Calculated properties

Calculations on an O vacancy plus added NH near the interface between amorphous Al<sub>2</sub>O<sub>3</sub> and the amorphous InGaZn<sub>4</sub>O<sub>7</sub> beneath it (0.1 Å into the a-Al<sub>2</sub>O<sub>3</sub> from interface 1) with r2SCAN (remark: one site in one model; shallow levels aren't counted; the passivant doesn't stay bonded at the defect; includes a wider rearrangement of the stack) yield a stable charge state at the a-InGaZn<sub>4</sub>O<sub>7</sub> VBM of 2 e and a defect charge state with the Fermi level at the conduction band edge of amorphous InGaZn<sub>4</sub>O<sub>7</sub> of 0.00 e.
Calculations on gallium on the hafnium site near the interface of a-HfO<sub>2</sub> on a-InGaZn<sub>4</sub>O<sub>7</sub> (a-HfO<sub>2</sub> side, 0.7 Å from interface 1, site with 5 O nearest neighbors) with HISS (remark: one site in one model; shallow levels aren't counted) yield a stable charge state at the a-InGaZn<sub>4</sub>O<sub>7</sub> VBM of 1 e and a defect charge state with the Fermi level at the conduction band edge of amorphous InGaZn<sub>4</sub>O<sub>7</sub> of -1 e.